Computed values

| compound | symmetry | method | result |
|---|---|---|---|
| Pt4Cu3 | R3 | MEAM (force field) | volume 13.9 Å³ per atom |
| Zn3Ge | P63/mmc | r²SCAN | density 6.990 g/cm³; mean distance to the nearest neighbour 2.688 Å; lattice constant a 5.398 Å; lattice constant c 5.061 Å; mean distance from the Zn site to its 12 nearest neighbours 2.835 Å |